DFT results

According to an independent-particle absorption spectrum (r2SCAN+rVV10, shifted to HSE06's gap), BSeCl (space group Amm2) has a birefringence Δn at 589 nm of 0.964, a 589 nm refractive index of 2.19 and a theoretical energy of the absorption threshold above the fundamental gap of 0.00 eV.

According to an independent-particle absorption spectrum (r2SCAN+rVV10, shifted to HSE06's gap), Ba2MgMoO6 (space group Fm-3m) has a birefringence Δn at 589 nm of 0.000, a 589 nm refractive index of 2.29 and a theoretical energy of the absorption threshold above the fundamental gap of 0.32 eV.

According to an independent-particle absorption spectrum (r2SCAN+rVV10, shifted to HSE06's gap), caesium zinc phosphate (CsZnPO4) (space group Pnma) has a birefringence Δn at 589 nm of 0.013, a 589 nm refractive index of 1.63 and a theoretical energy of the absorption threshold above the fundamental gap of 0.79 eV.

At the an independent-particle absorption spectrum (r2SCAN+rVV10, shifted to HSE06's gap) level, dipotassium sulfide (K2S) (space group Fm-3m) shows a birefringence Δn at 589 nm of 0.000, a 589 nm refractive index of 1.82 and a theoretical energy of the absorption threshold above the fundamental gap of 0.21 eV.

At the an independent-particle absorption spectrum (r2SCAN, shifted to HSE06's gap) level, AgNbMoO6 (space group P21) shows a birefringence Δn at 589 nm of 0.169, a 589 nm refractive index of 2.49 and a theoretical energy of the absorption threshold above the fundamental gap of 0.15 eV.

At the an independent-particle absorption spectrum (r2SCAN, shifted to HSE06's gap) level, Ba3ZnMoO7 (space group Cmcm) shows a birefringence Δn at 589 nm of 0.001, a 589 nm refractive index of 2.25 and a theoretical energy of the absorption threshold above the fundamental gap of 0.25 eV.

According to an independent-particle absorption spectrum (r2SCAN+rVV10, shifted to HSE06's gap), Ge2S3 (space group Cmcm) has a birefringence Δn at 589 nm of 0.130, a 589 nm refractive index of 2.58 and a theoretical energy of the absorption threshold above the fundamental gap of 0.21 eV. In the lab, Ge2S3 (amorphous) shows a refractive index of 2.3 (infrared).

According to an independent-particle absorption spectrum (r2SCAN+rVV10, shifted to HSE06's gap), CdY4Br12 (space group C2/m) has a birefringence Δn at 589 nm of 0.157, a 589 nm refractive index of 1.98 and a theoretical energy of the absorption threshold above the fundamental gap of 0.50 eV.

At the an independent-particle absorption spectrum (r2SCAN+rVV10, shifted to HSE06's gap) level, dicesium disulfide (Cs2S2) (space group Immm) shows a birefringence Δn at 589 nm of 0.195, a 589 nm refractive index of 1.85 and a theoretical energy of the absorption threshold above the fundamental gap of 0.44 eV.

According to an independent-particle absorption spectrum (r2SCAN+rVV10, shifted to HSE06's gap), RbBrCl4 (space group C2/m) has a birefringence Δn at 589 nm of 0.776, a 589 nm refractive index of 2.02 and a theoretical energy of the absorption threshold above the fundamental gap of 0.29 eV.

According to an independent-particle absorption spectrum (r2SCAN, shifted to HSE06's gap), Ti3Ba8SiS16 (space group Pm) has a birefringence Δn at 589 nm of 0.013, a 589 nm refractive index of 2.33 and a theoretical energy of the absorption threshold above the fundamental gap of 0.08 eV.